Computed values

Task: estimate the r2SCAN meta-GGA result for LaAgIn2 (space group Cmcm).
Answer: La 5d partial density of states at the Fermi level per eV per La atom 0.95, La 4f partial density of states at the Fermi level per eV per La atom 0.079, Ag 4d partial density of states at the Fermi level per eV per Ag atom 0.085, In 5s partial density of states at the Fermi level per eV per In atom 0.062 and In 5p partial density of states at the Fermi level per eV per In atom 0.36

Task: estimate the r2SCAN meta-GGA result for tetragonal Ca3ScPd4 (space group P4/mmm).
Answer: Ca 3d partial density of states at the Fermi level per eV per Ca atom 0.30, Sc 3d partial density of states at the Fermi level per eV per Sc atom 0.80 and Pd 4d partial density of states at the Fermi level per eV per Pd atom 0.15

Q: What does r2SCAN meta-GGA give for Y2Au3Al5 (space group Ibam)?
A: The Y 4d partial density of states at the Fermi level per eV per Y atom is 0.71, the Au 5d partial density of states at the Fermi level per eV per Au atom is 0.077 and the Al 3p partial density of states at the Fermi level per eV per Al atom is 0.28.

Q: What does r2SCAN meta-GGA give for tetragonal La2ZnAs4 (space group I-4m2)?
A: The La 5d partial density of states at the Fermi level per eV per La atom is 0.16, the La 4f partial density of states at the Fermi level per eV per La atom is 0.066, the Zn 3d partial density of states at the Fermi level per eV per Zn atom is 0.022, the As 4s partial density of states at the Fermi level per eV per As atom is 0.016 and the As 4p partial density of states at the Fermi level per eV per As atom is 0.39.

Task: estimate the r2SCAN meta-GGA result for rhombohedral Nb2Fe3Zn (space group R-3m).
Answer: Nb 4d partial density of states at the Fermi level per eV per Nb atom 0.96, Fe 3d partial density of states at the Fermi level per eV per Fe atom 0.59 and Zn 3d partial density of states at the Fermi level per eV per Zn atom 0.027

Task: estimate the r2SCAN meta-GGA result for Y4Co3In16 (space group P4/mmm).
Answer: Y 4d partial density of states at the Fermi level per eV per Y atom 0.29, Co 3d partial density of states at the Fermi level per eV per Co atom 0.52, In 5s partial density of states at the Fermi level per eV per In atom 0.026 and In 5p partial density of states at the Fermi level per eV per In atom 0.13

Q: What does r2SCAN meta-GGA give for HfZr2Pt (space group Imm2)?
A: The Hf 5d partial density of states at the Fermi level per eV per Hf atom is 1.08, the Zr 4d partial density of states at the Fermi level per eV per Zr atom is 1.04 and the Pt 5d partial density of states at the Fermi level per eV per Pt atom is 0.23.

Task: estimate the r2SCAN meta-GGA result for CaAuIn (space group Pnma).
Answer: Ca 3d partial density of states at the Fermi level per eV per Ca atom 0.31, Au 5d partial density of states at the Fermi level per eV per Au atom 0.061, In 5s partial density of states at the Fermi level per eV per In atom 0.040 and In 5p partial density of states at the Fermi level per eV per In atom 0.55

Q: What does r2SCAN meta-GGA give for Sm-type gadolinium metal?
A: The Gd 5d partial density of states at the Fermi level per eV per Gd atom is 0.64 and the Gd 4f partial density of states at the Fermi level per eV per Gd atom is 0.019.

Task: estimate the r2SCAN meta-GGA result for tetragonal ScNb2Rh9 (space group P4/mmm).
Answer: Sc 3d partial density of states at the Fermi level per eV per Sc atom 0.33, Nb 4d partial density of states at the Fermi level per eV per Nb atom 0.43 and Rh 4d partial density of states at the Fermi level per eV per Rh atom 0.56

Q: What does r2SCAN+rVV10 give for tetragonal SrCa2InN (space group P4/mmm)?
A: The Sr 4d partial density of states at the Fermi level per eV per Sr atom is 0.40, the Ca 3d partial density of states at the Fermi level per eV per Ca atom is 0.24, the In 5s partial density of states at the Fermi level per eV per In atom is 0.017, the In 5p partial density of states at the Fermi level per eV per In atom is 1.04 and the N 2p partial density of states at the Fermi level per eV per N atom is 0.18.

Q: What does r2SCAN meta-GGA give for orthorhombic La3Co2Zn3 (space group Cmcm)?
A: The La 5d partial density of states at the Fermi level per eV per La atom is 0.88, the La 4f partial density of states at the Fermi level per eV per La atom is 0.11, the Co 3d partial density of states at the Fermi level per eV per Co atom is 0.57 and the Zn 3d partial density of states at the Fermi level per eV per Zn atom is 0.012.

Task: estimate the r2SCAN meta-GGA result for orthorhombic Sc3Co2Si2 (space group Pbcm).
Answer: Sc 3d partial density of states at the Fermi level per eV per Sc atom 0.73, Co 3d partial density of states at the Fermi level per eV per Co atom 0.58 and Si 3p partial density of states at the Fermi level per eV per Si atom 0.26

Task: estimate the r2SCAN meta-GGA result for tetragonal CaLa2Si2 (space group P4/mbm).
Answer: Ca 3d partial density of states at the Fermi level per eV per Ca atom 0.18, La 5d partial density of states at the Fermi level per eV per La atom 0.54, La 4f partial density of states at the Fermi level per eV per La atom 0.039 and Si 3p partial density of states at the Fermi level per eV per Si atom 0.093

Task: estimate the r2SCAN meta-GGA result for cubic LaScAgIn (space group F-43m).
Answer: La 5d partial density of states at the Fermi level per eV per La atom 1.13, La 4f partial density of states at the Fermi level per eV per La atom 0.070, Sc 3d partial density of states at the Fermi level per eV per Sc atom 1.50, Ag 4d partial density of states at the Fermi level per eV per Ag atom 0.089, In 5s partial density of states at the Fermi level per eV per In atom 0.015 and In 5p partial density of states at the Fermi level per eV per In atom 0.14

Task: estimate the r2SCAN meta-GGA result for BaIn2Ge (space group Cmcm).
Answer: Ba 5d partial density of states at the Fermi level per eV per Ba atom 0.47, In 5s partial density of states at the Fermi level per eV per In atom 0.057, In 5p partial density of states at the Fermi level per eV per In atom 0.26, Ge 4s partial density of states at the Fermi level per eV per Ge atom 0.041 and Ge 4p partial density of states at the Fermi level per eV per Ge atom 0.15